According to transition-state theory on rev-vdW-DF2//r²SCAN+rVV10, the reaction [C6H5O]* + MoCl5 → Cl* + [C6H5O]MoCl4 at a full inhibitor layer of phenol (bound by phenol + OH* → C6H5O* + H2O; 4.1 per nm²), less one molecule per cell, on amorphous SiO$_2$ film surface with an areal OH density of 4.1/nm² (1.45 nm² cell, gas at 10 Pa) (remark: not checked against measurements; an unconfirmed saddle; one patch of a glass that a learned potential made; the slab has a lower form; with estimated vibrations) has a common logarithm of the net per-site reaction rate in s⁻¹ at 250 °C, competition from other reactions ignored of -11.2, a common logarithm of the net per-site reaction rate in s⁻¹ at 400 °C, competition from other reactions ignored of -9.1 and a common logarithm of the net per-site reaction rate in s⁻¹ at 550 °C, competition from other reactions ignored of -7.6.

At the transition-state theory on ωB97M-V//r²SCAN+rVV10 level, the reaction [C6H6N]* + LaCp3 → C5H5* + [C6H6N]La(C5H5)2 (LaCp3 = tris(cyclopentadienyl)lanthanum) at a full inhibitor layer of aniline (bound by aniline + OH* → C6H6N* + H2O; 4.2 per nm²) on amorphous HfO$_2$ film surface with an areal OH density of 6.7/nm² (1.19 nm² cell, gas at 10 Pa) (remark: not checked against measurements; from a constrained structure, not a true saddle; one patch of a glass that a learned potential made; the constraint may raise the top; with estimated vibrations) shows a common logarithm of the net per-site reaction rate in s⁻¹ at 150 °C, competition from other reactions ignored of -19.1, a common logarithm of the net per-site reaction rate in s⁻¹ at 250 °C, competition from other reactions ignored of -15.1 and a common logarithm of the net per-site reaction rate in s⁻¹ at 350 °C, competition from other reactions ignored of -12.5.

According to transition-state theory on optB88-vdW//r²SCAN+rVV10, the reaction HfCp2Me2 → C12H15Hf* + H* (by C-H scission; HfCp2Me2 = bis(cyclopentadienyl)dimethylhafnium) at a full inhibitor layer of butanal (bound by butanal → C4H7O* + ½ H2; 3.8 per nm²) on bare Ru(0001) (1.57 nm² cell, gas at 10 Pa) (remark: not checked against measurements; assumes that the H is carried off; the inhibitors move aside, over an unknown barrier; with estimated vibrations) has a common logarithm of the net per-site reaction rate in s⁻¹ at 150 °C, competition from other reactions ignored of -13.2, a common logarithm of the net per-site reaction rate in s⁻¹ at 250 °C, competition from other reactions ignored of -11.3 and a common logarithm of the net per-site reaction rate in s⁻¹ at 350 °C, competition from other reactions ignored of -10.0.

At the transition-state theory on optB88-vdW//r²SCAN+rVV10 level, the reaction N-H* + RuCp2 → N-Ru(C5H5)* + CpH (RuCp2 = bis(cyclopentadienyl)ruthenium) on NH/TiN(111) (1 ML, adsorbed at the next-layer N sites) (0.93 nm² cell, gas at 10 Pa) (remark: r2SCAN+rVV10 missed its lab check on sticking probabilities) shows a common logarithm of the net per-site reaction rate in s⁻¹ at 150 °C, competition from other reactions ignored of -25.3, a common logarithm of the net per-site reaction rate in s⁻¹ at 250 °C, competition from other reactions ignored of -20.3, a common logarithm of the net per-site reaction rate in s⁻¹ at 350 °C, competition from other reactions ignored of -16.9 and a common logarithm of the net per-site reaction rate in s⁻¹ at 450 °C, competition from other reactions ignored of -14.4.